According to PBE0-D3(BJ)/SMD//B3LYP-D4, acid hydrolysis of the Si–C bond in the low-k organosilicate cluster model Si(OH)$_3$-CH$_3$ by aqueous H$_3$O⁺ (dissociative route in 1 M etchant with 2 extra explicit solvent waters) (remark: this method missed its lab check; in ωB97M-V/SMD it lies below a neighboring minimum, so is no barrier from that side; probably too high, as the hydronium must stay beside the bond) has a TS2 free energy referenced to the free reactants (H-transfer step, T = 25 °C) of 129.6 kJ mol⁻¹.
According to rev-vdW-DF2, an ordered monolayer of the carboxylic acid C7HF5O2 (R-COOH → RCOO* + ½ H2, R = pentafluorophenyl) on pristine Pt(111) (3.75 × 10¹⁴ molecules/cm², 2 per cell) (remark: this kind of calculation missed its lab check) has a ML thickness (top atom of uncoated substrate to top atom of film, leaving out H) of 8.3 Å.
According to LAK on r2SCAN geometries, an O atom (bonded to 2 Ga and 1 Zn at 1.80 to 2.07 Å) in non-crystalline Ga-Zn oxide of metal composition Ga:Zn = 1:2 (quenched, defect-free, sample ID 3) (remark: such values missed their lab check; a learned potential made the glass) has a ¹⁷O C_Q of 4.46 MHz.
At the PBEsol on HSE06 geometries level, a silicon-on-hafnium antisite adjacent to fluorine incorporated on the oxygen sublattice (SiHf–FO) in zircon-type HfSiO$_4$ (charge +2, spin 1/2, about C1 symmetry, nucleus: O with 1 Si at 1.64 Å and 2 Hf at 2.15 to 2.23 Å, 2.55 Å from the atom with the most spin) shows an isotropic part of the ¹⁷O hyperfine tensor of -10.4 MHz, an A$_{dip}$(¹⁷O) (A∥ = A$_{iso}$ + 2A_dip) of -18.8 MHz and a Voronoi spin population of the atom of 0.118 electrons.
At the r2SCAN ΔSCF on r2SCAN+rVV10 geometries level, a surface Zr atom (bonded to 5 O, and to F of the adsorbate; 1.0 Å below the adsorbate-free surface's top heavy atom) beside the adsorbed product of the step WF5* → WF4* + F* (earlier: WF6 dissociates at its bond to F) on bare monoclinic ZrO2(-111) (coverage 0.75 per nm²) (remark: its lab check passed, but had no case like this; the product may have lower forms; less sure for a transition metal in a compound) shows an E$_B$(Zr 3d5/2) − E$_B$(substrate Zr 3d5/2) of 0.46 eV, a Zr 3d5/2 initial-state shift vs. the substrate line of 0.33 eV and a ΔBE_final(Zr 3d5/2) vs. substrate peak of 0.13 eV.
At the r2SCAN ΔSCF level, a Ga atom (neighbours O at 1.84, 1.86, 1.87 and 1.89 Å; nearest metal In at 2.96 Å) in a-In–Ga–Zn–O with cation ratio In:Ga:Zn = 2:1:2 (quenched, defect-free, sample ID 5) (remark: not checked against measurements; a learned potential made the glass) shows a Ga 2p BE shift vs. mean Ga BE of the defect-free film of -0.02 eV.
At the PBE0-D4//rev-vdW-DF2 level, the sublimation 1/2 Cu2(C6H6F9O3P)4(O2CCF3)2(s) → CuC14F21H12O8P2(g) (C6H6F9O3P has SMILES FC(F)(F)COP(OCC(F)(F)F)OCC(F)(F)F) (molecular crystal, space group P21/c, 2 formula units per primitive cell, an ordered model of a disordered crystal) (remark: the same calculation in rev-vdW-DF2 missed its lab check on differences between like compounds) shows a static-lattice sublimation energy of 161.3 kJ mol⁻¹ and a molar enthalpy of sublimation at T = 298 K of 156.2 kJ mol⁻¹.
At the rev-vdW-DF2 level, Ru(Me-amd)2(CO)2 adsorbed on Ru(10-15) precovered with 5.9 Al per nm² (1.69 nm² cell, Me-amd: N,N'-dimethylacetamidinate) (remark: this method missed its lab check on clean surfaces) shows an adsorption energy ΔE$_{ads}$ (exothermic negative) of -4.16 eV.
At the r2SCAN+rVV10 level, the reaction Ta-N + HBr → Ta-Br + H-N of one molecule with one Ta-N bond in vitreous Ta$_3$N$_5$ (single 1.93 Å bond picked for low TS energy, attacked Ta 6-fold coordinated by N, leaving N 2-fold coordinated by Ta, bond angle at that N 145°) (remark: this method missed its lab check on reaction energies; a learned potential made the glass; other bonds change too; the search is unsure in glasses with a metal; the molecule falls apart with no barrier; the attacked bond doesn't fully break) shows an E(product) − E(empty glass) − E(free molecule) of 0.03 eV.
At the HSE06 on r2SCAN geometries level, an O atom (bonded to 3 Ga; 2.81 Å from the defect) at an O vacancy holding two H (charge +2; as one H on metal and a hydroxyl; the missing O was bonded to 2 In and 2 Ga; nearest metals Ga at 1.8 Å, Ga at 1.9 Å, In at 2.7 Å, In at 3.2 Å and Ga at 3.5 Å) in non-crystalline In-Ga oxide of metal composition In:Ga = 2:1 (remark: such values missed their lab check; a learned potential made the glass; includes a lasting rearrangement of the glass) shows a ¹⁷O C_Q of 7.24 MHz.
According to r2SCAN ΔSCF on r2SCAN+rVV10 geometries, an F atom (in C2F3O2; bonded to C; one of 3 alike) of the adsorbed product of the step OH* + CF3COOH → O2CCF3* + H2O on hydroxyl-terminated bixbyite In$_2$O$_3$(111) with 3.4 bridging OH groups per square nanometer (θ = 0.56 nm⁻²) (remark: not checked against measurements; the product may have lower forms) has a chemical shift ΔE$_b$ of the fluorine 1s binding energy relative to fluorine bonded to carbon in CF$_3$COOH vapour of -1.63 eV, an initial-state component of the F 1s binding energy shift with respect to F bound to C in gaseous CF$_3$COOH of -0.63 eV and a final-state term of ΔBE(F 1s) vs. gas-phase CF$_3$COOH (reference F bonded to C) of -1.00 eV.
At the rev-vdW-DF2//r2SCAN+rVV10 level, CHF$_3$ adsorption on clean P6_3mc ZnO(10-10) (not dissociated, surface concentration 0.75E14 cm-2) (remark: not checked against measurements) shows an adsorbate binding energy E$_b$ (more negative = stronger binding) of -0.42 eV.